Calculated properties

amorphous SiO2 with a surface OH density of 4.1 nm⁻², band of the torsion of OH bonded to Si (one mode per cell) at the reacting site after the step O-H* + SiH3(NiPr2) → O-SiH3* + HNiPr2, 1.5 nm² cell
functional: DFT-PBEsol
remark: not checked against measurements; one small patch, and a learned potential made the glass; the product may have lower forms; less sure, as it couples to atoms that were held; rough, from few k-points
I_IR per cell (in-plane, x + y): 0.3 km/mol